DFT results

Task: estimate the DFT-r2SCAN result for VMn₄Ga (C2/m).
Answer: electrons per atom (filled shells, V 3d) 3.9, band centre from the Fermi level (filled shells, V 3d) -2.04 eV, electrons per atom (filled shells, Mn 3d) 5.6, band centre from the Fermi level (filled shells, Mn 3d) -3.26 eV, electrons per atom (filled shells, Ga 4s) 1.3 and band centre from the Fermi level (filled shells, Ga 4s) -7.22 eV